Computed values

C14H14N4O6 (P-1), at 6 GPa by GW (G₀W₀@PBE) => calculated lowest direct band-gap energy E_dir 4.231 eV
C20H18 (C2), +3.6% biaxial strain in the (001) plane, other dimensions held by B1WC => calculated lowest direct band-gap energy E_dir 4.292 eV
Ge4H6Cl10Si4 (P-1) by HSEsol => calculated lowest direct band-gap energy E_dir 4.900 eV
CsRb2ReO4 (I-42m) by SCAN0 => calculated lowest direct band-gap energy E_dir 4.237 eV
HgZn3Se3Te (P3m1) by HISS => calculated lowest direct band-gap energy E_dir 0.522 eV
tetrafluorosilane (SiF4) (I-43m) by HSE06+D3 => calculated lowest direct band-gap energy E_dir 10.85 eV, VRH shear modulus G 3.70 GPa, Young's modulus (Voigt–Reuss–Hill average) 9.67 GPa, C11 9.89 GPa, C12 7.50 GPa, C44 7.52 GPa
C7H3F2N (P2_1/m), at 1 GPa by DSH => calculated lowest direct band-gap energy E_dir 6.189 eV
ordered Si0.125Ge0.875 (P-4m2), -1.5% uniaxial strain along [001] by HSE06 => calculated lowest direct band-gap energy E_dir 0.872 eV